DFT results

zircon scandium vanadate by r2SCAN+rVV10 → pressure dependence of the mean index of refraction d⟨n⟩/dP 1.44 10⁻³ per GPa, maximum stress-optic coefficient 11.66 per TPa, largest longitudinal-mode acousto-optic figure of merit 1.70 10⁻¹⁵ s³/kg, Brillouin figure (n⁷p²/ρv)_max 214 10⁻⁹ m² s/kg
LiClF2 (space group C2/m) by r2SCAN+rVV10 → pressure dependence of the mean index of refraction d⟨n⟩/dP 14.10 10⁻³ per GPa, largest longitudinal-mode acousto-optic figure of merit 8.69 10⁻¹⁵ s³/kg, Brillouin figure (n⁷p²/ρv)_max 806.9 10⁻⁹ m² s/kg